rev-vdW-DF2 predicts that adsorbed WO2Cl2 on the Si-terminated tetragonal-phase WSi2(112) slab with a preadsorbed CH3 coverage of 4.8 nm⁻² (1.24 nm² of surface per periodic cell) (remark: the surface itself rearranges; the layer rearranges into a higher form than its reference, and a lower one may exist) has a minimum W-W bond length between adsorbate and surface of 2.52 Å, a shortest W–Si bond length between adsorbate and surface of 2.75 Å, a shortest O–Si bond length between adsorbate and surface of 1.70 Å, a maximum W–Cl bond distance in the adsorbate of 2.35 Å and a maximum W–O bond distance in the adsorbate of 1.95 Å.